Q: What does vdW-DF3-opt1 give for a (100) surface slab of Sc2 Te1 (approximately 8 Å thick, with Al on the outermost Sc sites)?
A: The mean density of states in a window of roughly ±0.2 eV centred on E_F is 1.138 states/eV per atom.

Task: estimate the LDA result for half-Heusler ScNiBi (space group F-43m).
Answer: calculated minimum vertical band gap 1.018 eV

Q: What does HSE12 give for the (010) surface of MgZn4Se4Te (space group Imm2) (8.2 Å film)?
A: The conduction band minimum below the vacuum level is 3.29 eV.

Task: estimate the SOGGA result for a neutral Sr vacancy in Ag2 Au3 Sr1 (space group P6/mmm) (36-atom cell, μ_i = μ_i(pure element)) (remark: doubtful).
Answer: energy of formation 2.80 eV

Task: estimate the PBEsol result for TiV4Cr (space group C2/m).
Answer: Debye characteristic temperature from elastic data 298.9 K

Q: What does PBEsol+DMFT give for Cs2 Ni3 S4 (space group Fmmm)?
A: The largest screened d-shell local moment in the paramagnetic phase is 0.020 μB and the maximum short-time (τ = 0) d-shell moment is 0.920 μB.

Task: estimate the r2SCAN result for a neutral O vacancy (site 2 of 2) in Mn1 O6 Ti2 Zn1 (space group R3) (40-atom supercell).
Answer: total spin moment m_s of the cell 20 μB and largest atomic spin magnetic moment 4.242 μB

Task: estimate the r2SCAN result for Cd8 Se1 Te7 (space group P3m1).
Answer: lattice parameter a 4.597 Å and lattice constant c 30.11 Å

Q: What does r²SCAN+D3(BJ) give for a 2D form of arsenic telluride?
A: The conduction band minimum below the vacuum level is 4.24 eV.

Task: estimate the PBEsol result for Cu4 Y3 Zn2(010) surface (space group C2/m) (8.5-Å-thick slab).
Answer: electron work function 3.66 eV

Task: estimate the r²SCAN+SOC result for LaScPd2 (space group P4/mmm).
Answer: ΔH_f -0.82 eV per atom

Task: estimate the HSE06 result for a P atom occupying an O lattice site in Ba3 O1 Sn1 (space group Imma) (doped with 12.5% phosphorus).
Answer: calculated HOMO-LUMO gap 0.000 eV